Hf1 Ru2 Si1 in P4/mmm was studied in r2SCAN, where its real dielectric function ε$_1$(633 nm) equals 14 and its ε$_2$ at 633 nm equals 16.
Within r2SCAN, Sn3 Ti5 in P6$_3$/mcm is found to have a real dielectric function ε$_1$(633 nm) of -1.9 and an ε$_2$ at 633 nm of 18.
Au3 Mn1 Pd4 in I4/mmm was studied in r2SCAN, where its real dielectric function ε$_1$(633 nm) equals -5.8 and its ε$_2$ at 633 nm equals 20.
Cu2AgZn3 in P4/mmm was studied in r2SCAN, where its real dielectric function ε$_1$(633 nm) equals -14 and its ε$_2$ at 633 nm equals 1.8.
Within r2SCAN, Ag4 In3 Sc2 in P$\bar{3}$m1 is found to have a real dielectric function ε$_1$(633 nm) of -2.2 and an ε$_2$ at 633 nm of 20.
Within r2SCAN, CsCl-type LiPd in Pm$\bar{3}$m is found to have a real dielectric function ε$_1$(633 nm) of -5.5 and an ε$_2$ at 633 nm of 14.
Within r2SCAN, Ag1 Ga2 In5 in Cmcm is found to have a real dielectric function ε$_1$(633 nm) of -37 and an ε$_2$ at 633 nm of 20.
Within r2SCAN, Cu6 Ga1 Si1 in P$\bar{6}$m2 is found to have a real dielectric function ε$_1$(633 nm) of -6.7 and an ε$_2$ at 633 nm of 4.8.